Computed values

MnN4H8Cl2 in C2/m by r2SCAN+rVV10 => mean Bader charge (Mn) 1.45 e, mean Bader charge (N) -0.82 e, mean Bader charge (H) 0.42 e, mean Bader charge (Cl) -0.77 e
Ir2Si in Fm-3m by DFT (r2SCAN) => mean Bader charge (Ir) -0.92 e, mean Bader charge (Si) 1.85 e
C₁₂H₂₂F₃OP in Cc, No. 9 by r2SCAN+rVV10 => mean Bader charge (C) 0.00 e, mean Bader charge (H) 0.04 e, mean Bader charge (P) 2.54 e, mean Bader charge (O) -1.24 e, mean Bader charge (F) -0.69 e
Ni-Pd-Cu compound NiPd₂Cu₃ in P-1, No. 2 by DFT (r2SCAN) => mean Bader charge (Ni) 0.17 e, mean Bader charge (Pd) -0.33 e, mean Bader charge (Cu) 0.16 e
ZrHSeCl in R3m, No. 160 by r2SCAN+rVV10 => mean Bader charge (Zr) 2.04 e, mean Bader charge (H) -0.54 e, mean Bader charge (Se) -0.83 e, mean Bader charge (Cl) -0.66 e
BaLaPd10 in Pmmm by DFT (r2SCAN) => mean Bader charge (Ba) 1.31 e, mean Bader charge (La) 1.72 e, mean Bader charge (Pd) -0.30 e
ScTiNiSi₂ (scandium titanium nickel silicide) in C2/m, No. 12 by DFT (r2SCAN) => mean Bader charge (Sc) 1.55 e, mean Bader charge (Ti) 1.28 e, mean Bader charge (Ni) -0.96 e, mean Bader charge (Si) -0.93 e
Y-Fe-Sn compound Y₆FeSn₂ in P-62m, No. 189 by DFT (r2SCAN) => mean Bader charge (Y) 1.30 e, mean Bader charge (Fe) -3.03 e, mean Bader charge (Sn) -2.40 e